Simulation summary

Within r2SCAN, an O-vacancy–2H complex near the interface of an Al2O3 overlayer on GaN(0001) (interface 1 between GaN (Ga face, (0001)) and amorphous Al2O3, 1.1 Å into the Al2O3) (remark: one site in one model; this method missed its lab check) is found to have an O–H bond length in charge state +2 of 0.973 Å, an ω_e of the O-H stretch, charge state +2 of 3657 cm-1, an O-H stretch wavenumber with anharmonic correction, charge +2 of 3486 cm-1, a harmonic O-D stretch wavenumber at charge state +2 of 2662 cm-1 and a ν_anh(O-D), charge +2 of 2571 cm-1.